Calculated properties

We ran rev-vdW-DF2 on the band of the Si-H stretch of SiH3 bonded to Si (one mode per cell) at the reacting site after the step SiH3Cl(g) → SiH3* + Cl* (at two bonded surface atoms (bare Si and bare Si)) on H-terminated Si(110) (apart from the reaction site) (slab model with a cell area of 1.3 nm²) (remark: the product may have lower forms) and found that its mean internuclear distance r of the bonds taking part in the stretch is 1.491 Å.
We ran rev-vdW-DF2 on the band of the C-C stretch of CH3 bonded to C (mixed with the rock of CH3 bonded to C; 2 modes per cell) at the reacting site after the step O-H* + Mo(NtBu)2(NMe2)2 → O-Mo(NtBu)2(NMe2)* + HNMe2 on OH-terminated α-cristobalite SiO$_{2}$(101) with 4.9 single Si-OH groups per nm² (slab model with a cell area of 1.6 nm²) (remark: the product may have lower forms) and found that its mean internuclear distance r of the bonds taking part in the stretch is 1.538 Å.